DFT results

At the PBE+U level, HfSnSi2O8 (Immm, #71) shows an average electron effective mass of 0.31 m₀. According to DFT-PBEsol, Pb4Ge2Se4TeS (Amm2) has a crystallographic density Dx of 7.399 g/cm³, a mean nearest-neighbor separation of 2.803 Å, a lattice parameter a of 5.992 Å, a cell length b of 5.995 Å, a c lattice constant of 18.11 Å and an average nearest-neighbor distance at the 6-coordinate Ge site of 2.950 Å.